{"formula": "CoGaSn", "sg": "F-43m", "xc": "OFR2", "N(E) within ~0.4 eV of EF [states/eV per atom]": 0.697}
{"formula": "NiPdSi", "sg": "P-62m", "xc": "HSEsol", "remark": "doubtful: the cell and its end members may not have kept one structure", "formation energy referenced to the P-62m phases of Pd2Si and Ni2Si [meV atom⁻¹]": 115.5}